{"formula": "intermetallic MnCo(10-10) surface", "sg": "P-3m1", "case": "10.6 Å thick layer", "xc": "PBEsol", "remark": "doubtful", "surface formation energy [J/m²]": 3.12}
{"formula": "Zn2GeTe4(101) surface", "sg": "I-42m", "case": "21.3 Å thick layer", "xc": "PET-OMAD-S (machine-learned potential)", "surface formation energy [J/m²]": 0.28}
{"formula": "intermetallic SrPtZn(11-20) surface", "sg": "P63/mmc", "case": "8.7 Å thick layer", "xc": "AM05", "surface formation energy [J/m²]": 1.16}
{"formula": "intermetallic AuAg2(100) surface", "sg": "Immm", "case": "7.1 Å thick layer", "xc": "r2SCAN", "surface formation energy [J/m²]": 1.11}
{"formula": "Co5GeSi4(110) surface", "sg": "P4/m", "case": "18.1 Å thick layer", "xc": "HSE06", "remark": "doubtful: it includes the strain energy of another functional's geometry", "surface formation energy [J/m²]": 0.57}
{"formula": "PbAgSeF(101) surface", "sg": "P4/nmm", "case": "11.2 Å thick layer", "xc": "PET-MAD-S 1.6 (machine-learned potential)", "surface formation energy [J/m²]": 0.51}
{"formula": "KTe", "sg": "P63/mmc", "case": "(11-20) surface, 8.3 Å film", "xc": "LDA", "remark": "doubtful: it includes the strain energy of another functional's geometry", "surface formation energy [J/m²]": 0.34}
{"formula": "C49-TiSi2(110) surface", "case": "13.6 Å thick layer", "xc": "PBEsol", "surface formation energy [J/m²]": 2.11}
{"formula": "Al2Ge2O7(010) surface", "sg": "P21/c", "case": "4.8 Å thick layer", "xc": "r2SCAN", "surface formation energy [J/m²]": 0.74}
{"formula": "Bi2Sb2Te3(11-20) surface", "sg": "R-3m", "case": "4.4 Å thick layer", "xc": "PBEsol", "surface formation energy [J/m²]": 0.32}
{"formula": "Te(001) surface", "sg": "Pm-3m", "case": "13.0 Å thick layer", "xc": "LDA", "surface formation energy [J/m²]": 0.29}
{"formula": "intermetallic RhNi4Al5(110) surface", "sg": "P4/mmm", "case": "4.1 Å thick layer", "xc": "PBEsol", "surface formation energy [J/m²]": 1.92}
{"formula": "Sr2Au2Sb (strontium gold antimonide)", "sg": "Immm", "case": "(010) face, 9.9 Å thick layer", "xc": "r2SCAN", "surface formation energy [J/m²]": 0.45}
{"formula": "Sr2Pd4P3", "sg": "I-4m2", "case": "(100) surface, 6.3 Å film", "xc": "PET-OMat-S (machine-learned potential)", "surface formation energy [J/m²]": 0.96}
{"formula": "Ga2BN3(100) surface", "sg": "Imm2", "case": "4.4 Å thick layer", "xc": "PBEsol", "surface formation energy [J/m²]": 1.81}
{"formula": "SrMgGe (strontium magnesium germanide)", "sg": "Pnma", "case": "(100) face, 7.8 Å thick layer", "xc": "PBEsol", "surface formation energy [J/m²]": 1.04}
{"formula": "intermetallic Au3Ag2Zn2(001) surface", "sg": "C2/m", "case": "6.3 Å thick layer", "xc": "HISS", "remark": "doubtful: it includes the strain energy of another functional's geometry", "surface formation energy [J/m²]": 1.28}
{"formula": "Li2CaBr4", "sg": "C2/m", "case": "(110) surface, 16.2 Å film", "xc": "LDA", "remark": "doubtful: it includes the strain energy of another functional's geometry", "surface formation energy [J/m²]": 0.30}
{"formula": "MgCd2S3 (magnesium cadmium sulfide)", "sg": "Immm", "case": "(001) face, 11.3 Å thick layer", "xc": "r2SCAN", "surface formation energy [J/m²]": 0.76}
{"formula": "Li3CuCl4 (lithium copper chloride)", "sg": "R3m", "case": "(11-20) face, 9.5 Å thick layer", "xc": "PBEsol", "surface formation energy [J/m²]": 0.20}
{"formula": "BaCoO2", "sg": "P3121", "case": "(10-10) surface, 16.4 Å film", "xc": "GAM", "remark": "doubtful: it includes the strain energy of another functional's geometry", "surface formation energy [J/m²]": 0.58}
{"formula": "CrZrCN", "sg": "R3m", "case": "(11-20) surface, 9.4 Å film", "xc": "PET-OMat-S (machine-learned potential)", "remark": "not the ground state", "surface formation energy [J/m²]": 2.22}
{"formula": "PtCuAl", "sg": "F-43m", "case": "(110) surface, 8.2 Å film", "xc": "PET-OMat-S (machine-learned potential)", "surface formation energy [J/m²]": 1.13}
{"formula": "intermetallic CoAuSn4(11-20) surface", "sg": "R-3m", "case": "13.4 Å thick layer", "xc": "N12", "remark": "doubtful: it includes the strain energy of another functional's geometry", "surface formation energy [J/m²]": 0.64}